formula; case; functional; remark; log10 of the Cu(111)/SiOCH uptake rate ratio at 150 °C; log10 of the Cu(111)/SiOCH uptake rate ratio at 250 °C; log10 of the Cu(111)/SiOCH uptake rate ratio at 350 °C
pristine Cu(111) against a methylated amorphous SiO2 model of SiOCH bearing 2.8 Si-CH3 and 1.4 OH groups per nm²; initial uptake of bis(N,N'-diisopropylacetamidinato)cobalt with no inhibitor, precursor supplied at 10 Pa; transition-state theory on optB88-vdW//r2SCAN+rVV10 (no better than guessing on published processes); "r2SCAN+rVV10 missed its lab check on sticking probabilities; first steps on ideal surfaces, not a film's selectivity; one patch of a glass that a learned potential made; the slab may have a lower form; this approach missed its lab check on selectivity; uptake on Cu(111) may be too high"; 0.0; -0.1; -1.1